Simulation summary

Q: What does scalar-relativistic ωB97M-V give for the potassium–tin neutral-atom pair in isolation (unrestricted formalism, lowest electronic state obtained) (remark: unlike r2SCAN's)?
A: The net number of unpaired electrons at 0.9 Å is 1 and the net number of unpaired electrons at 2.2 Å is 1.

Q: What does r2SCAN with HSE06 band edges give for Na on B's site in BN (F-43m) (with the pure elements as reservoirs) (remark: not converged with the cell's size; not checked against measurements)?
A: The defect formation energy with E_F halfway between the VBM and CBM is 9.87 eV and the most stable charge state with the Fermi level at midgap is -2 e.

Q: What does a collision-limit estimate on CCSD(T)//PBE0-D3(BJ) with Lindemann falloff give for the gas-phase reaction AlHI2 → AlI2 + H (remark: not checked against measurements)?
A: The log k upper limit (base 10, k in s⁻¹) at 300 °C and 100 Pa N2 is -17.7.

Task: estimate the a collision-limit estimate on ωB97M-V//PBE0-D3(BJ) result for the gas-phase reaction InCl(OH)2 → In(OH)2 + Cl (remark: not checked against measurements).
Answer: log10 of the upper limit to the high-pressure-limit rate constant (s⁻¹) at 200 °C -24.2, log10 of the upper limit to the high-pressure-limit rate constant (s⁻¹) at 300 °C -17.1 and log10 of the upper limit to the high-pressure-limit rate constant (s⁻¹) at 400 °C -12.0

Q: What does r2SCAN+rVV10//rev-vdW-DF2 give for the conversion of adsorbed (CH3)3CN and adsorbed oxygen into adsorbed CH3C(CH2)(CH3)N and adsorbed OH on Mo(111) (remark: not checked against measurements)?
A: The Δ_rE for separately adsorbed species is 0.36 eV.

Q: What does PBEsol on HSE06 geometries give for a Si dangling bond (backed by three O) (charge +1; 4.5 Å into the amorphous SiO2 from the interface; nearest its centre are Si at 0.0 Å, O at 1.6 Å and O at 1.6 Å) in a stack of SiO2 on Si(111) (remark: atoms' shifts narrowly missed their lab check; one small model of the interface)?
A: The defect-induced O 1s core-level binding energy shift (initial-state approximation, single atom at 4.0 Å from the defect centre, lower-valued of 2 groups there) is 0.63 eV and the initial-state O 1s core-level shift (CLS) in binding energy due to the defect for a single atom at 4.0 Å from its centre (higher in value of 2 inequivalent sites there) is 0.82 eV.

Task: estimate the harmonic transition-state theory on optB88-vdW//rev-vdW-DF2 result for SiHF* → SiH* + F* on the Si-terminated tetragonal MoSi2(112) surface (remark: the same calculation in rev-vdW-DF2 missed its lab check on barriers; the surface itself rearranges).
Answer: log10 of the forward rate constant in s⁻¹ at 200 °C 6.0, log10 of the forward rate constant in s⁻¹ at 300 °C 7.1, log10 of the forward rate constant in s⁻¹ at 400 °C 7.9 and log10 of the backward rate constant in site⁻¹ s⁻¹ at 300 °C and unit coverages 4.9

Task: estimate the HSE06 ΔSCF on r2SCAN+rVV10 geometries result for a C atom (in a molecule with no bond to the surface; bonded to 3 H and C; one of 3 alike) of intact adsorbed dicobalt hexacarbonyl tert-butylacetylene on amorphous SiO2 with 4.1 Si-CH3 groups/nm² (coverage = 0.69/nm2) (remark: not checked against measurements; one small patch, and a learned potential made the glass).
Answer: core-level C 1s binding-energy shift (relative to C bonded to 3 H and C in gaseous CCTBA) -1.08 eV

Q: What does dielectric-dependent range-separated hybrid r2SCAN give for bromine-doped phosphorene, bromine on the phosphorus site, free-standing monolayer?
A: The stable charge state at midgap Fermi level is 0.00 e, the upper limit of the stable charge-state range is 0.00 e and the lowest stable charge state is -1 e.

Q: What does DD-r2SCAN give for the complex formed by F on the O site and N on the O site in monoclinic HfO2 (P21/c) (energetically preferred configuration in each charge state) (remark: the pair may not be bound; its two charges lie on unlike sites or axes; not checked against measurements)?
A: The ε(3+/0) − E_v is 1.90 eV, the pressure coefficient of the (+3/0) charge transition level with respect to the valence band edge is -1 meV/GPa and the rate of change with pressure of E_C − E_T for the (+3/0) level is 9 meV/GPa.

Task: estimate the ωB97M-V/SMD//B3LYP-D4 result for the aqueous Al(OH)2(H2O)-NHAl(OH)2(H2O) + H2PO4⁻ reaction (Al–N cleavage, AlN cluster model) (with 3 extra explicit water molecules and 1 M etchant, route where the new group first attaches to the metal) (remark: this method missed its lab check; the change with temperature is unreliable; the metal has fewer neighbors than in many solids, so may react far more easily than its film; the metal may hold too few waters; ωB97M-V's barriers on metals are below measured ones; forms with a further bridge, which can be much lower, were left out).
Answer: ΔG‡ at 80 °C (maximum rise in G from the reactants or any prior minimum) 44.3 kJ/mol, common logarithm of the transition-state theory (TST) rate per bond per second in 1 molar etchant at 80 °C 6.3, ΔG‡ at 160 °C (maximum rise in G from the reactants or any prior minimum) 44.7 kJ/mol and common logarithm of the transition-state theory (TST) rate per bond per second in 1 molar etchant at 160 °C 7.6

Q: What does r2SCAN+rVV10 give for the reaction AsH3(g) → AsH2* + H* (dissociative adsorption; AsH2 goes to the Si atom and H to the Sn atom) at the two atoms of one dimer (bare Si and bare Sn) on clean Si(001)-(2×1) surface (surface cell area 2.36 nm²) (remark: not checked against measurements)?
A: The pre-reaction adsorption energy, negative when bound is -1.15 eV and the reaction energy relative to the separated reactants is -1.72 eV.

Q: What does HSE06 give for Ga on the Ge site in tetragonal GeSi3 (P-4m2) (ordered alloy)?
A: The minimum Ga–Si interatomic distance in charge state 0 is 2.38 Å and the off-center displacement of Ga (charge state 0) is 0.03 Å.

Task: estimate the HSE06 result for the complex formed by Al on the Si site and the O vacancy in orthorhombic Si2N2O (Cmc21) (charge 0, spin 1/2, about C1 symmetry, nucleus: Si with 3 N at 1.71 Å, with the most spin) (remark: this charge is never the stable one).
Answer: net spin within the atom's Voronoi cell 0.445 electrons, l = 0 projected spin population in the atom's PAW sphere 0.040 electrons, local p-channel spin population (PAW-sphere projection) 0.100 electrons and d-projected spin magnetization within the atom's PAW sphere 0.021 electrons

Task: estimate the PBEsol result for polar orthorhombic (Pca21) HfO2 with Sc on 6.25% of the cation sites and compensating vacancies on 1.56% of the O sites ((111) film at +3% biaxial strain, one quasi-random Hf30Sc2O63 cell, single domain, axis 1 the long one and 3 along the polarization as counted from fluorite) (remark: not checked against measurements).
Answer: stiffness matrix element C11 216 GPa, stiffness matrix element C22 347 GPa, stiffness matrix element C33 356 GPa, stiffness matrix element C23 96 GPa, stiffness matrix element C13 46 GPa and stiffness matrix element C12 67 GPa

Task: estimate the scalar-relativistic r2SCAN result for the magnesium–potassium neutral-atom pair in isolation (unrestricted formalism, lowest electronic state obtained).
Answer: ⟨S**2⟩ at r = 0.4 Å 0.76, ⟨S**2⟩ at r = 0.45 Å 3.76, ⟨S**2⟩ at r = 0.5 Å 3.75, ⟨S**2⟩ at r = 0.6 Å 3.75, ⟨S**2⟩ at r = 0.7 Å 0.76 and ⟨S**2⟩ at r = 0.8 Å 0.76

Q: What does optB88-vdW//rev-vdW-DF2 give for CH3CH2CH2CH3/Ir(111) (remark: the same calculation in rev-vdW-DF2 missed its lab check on binding energies)?
A: The Gibbs adsorption energy within the harmonic approximation at 200 °C and 10 Pa is 0.50 eV, the Gibbs adsorption energy within the harmonic approximation at 300 °C and 10 Pa is 0.74 eV and the Gibbs adsorption energy within the harmonic approximation at 400 °C and 10 Pa is 0.97 eV.

Task: estimate the rev-vdW-DF2 on r2SCAN+rVV10 geometries result for Cu/1H-WS2 monolayer with one upper-face S monovacancy (one Cu atom, no substrate) (remark: the same calculation in r2SCAN+rVV10 missed its lab check).
Answer: E_sheet + E_free atom − E_sheet+atom at the most stable site 2.68 eV, transition-state energy for penetration relative to the free atom 2.94 eV, energy at the global minimum site vs. adatom on the pristine sheet -1.57 eV and transition-state energy of through-layer migration, adatom on the pristine layer as reference 4.05 eV

Task: estimate the optB88-vdW//rev-vdW-DF2 result for H loss from CCHC* to give CCC* and H* on the Si-terminated (210) facet of TiSi (axis convention b < c < a) (remark: not checked against measurements).
Answer: Δ_rE for separately adsorbed species 0.53 eV

Q: What does r2SCAN + Boltzmann transport with a constant relaxation time give for LaPdAs (P63/mmc) (r2SCAN structure) (remark: this method missed its lab check on Hall coefficients for a constant mean free path; the mean Hall coefficient's sign depends on the scattering that is assumed; so anisotropic that a polycrystal's value can lie far from the mean)?
A: The ordinary R_H at 295 K (H ∥ a, low-field limit, negative if electron-like) is 178 ×10⁻¹⁰ m³/C, the R_H (ordinary, B → 0, B ∥ c, T = 295 K, negative if electron-like) is 170 ×10⁻¹⁰ m³/C and the ordinary Hall effect (OHE) coefficient averaged over orientations at 295 K (weak field, negative for electrons) is 175 ×10⁻¹⁰ m³/C.

Task: estimate the PBEsol result for strontium-doped HfO2 in the polar Pca2_1 phase, Sr on 3.12% of cation sites with compensating V_O on 1.56% of O sites (biaxially strained (-1%) (111) film, one Hf31SrO63 special quasi-random supercell, monodomain state, direction 1 the long axis and direction 3 the polar axis, with P measured from fluorite) (remark: not checked against measurements).
Answer: piezoelectric tensor element e33 -1.49 C/m2, piezoelectric tensor element e31 -1.27 C/m2, piezoelectric tensor element e32 -1.52 C/m2, piezoelectric tensor element e15 -0.18 C/m2 and piezoelectric tensor element e24 0.61 C/m2

Q: What does HSE06 give for Hf4CuSi4 (C2/m) (r2SCAN structure, axes b < c < a)?
A: The average Fermi velocity is 5.91 ×10⁵ m/s.

Q: What does r2SCAN with HSE06 band edges give for Si on the O site in orthorhombic ZrHfO4 (Cmmm) (Wyckoff 4g, CN = 1 (Hf) + 2 (Zr), ⟨d⟩ = 2.10 Å) (remark: a further charge may be stable)?
A: The max. stable charge state q is 6 e and the minimum stable charge state is -4 e.

Q: What does one-shot HSE06 on r2SCAN+rVV10 orbitals and geometries give for a Pca2_1 Hf0.5Zr0.5O2 (001) slab in vacuum (6 cation layers) (polar axis c, Hf and Zr in alternate planes, 1×2 cell, with 2 × (OH⁻ added on the positive face and H⁺ added on the negative face), doped with 2 Y for Hf and 1 O vacancy per 53 Å² cell, dopants in the middle layers) (remark: not checked against measurements; the doped film is only metastable; includes a lasting rearrangement of the host; sensitive to the arrangement of H; the k-mesh can miss a band edge)?
A: The ionisation potential at the positive polar surface is 7.52 eV, the ionization energy of the negative polar surface is 7.30 eV, the E_ea (positively polarised face) is 2.21 eV, the E_ea (negatively polarised face) is 2.00 eV and the calculated band gap (counting any surface states) is 5.3 eV.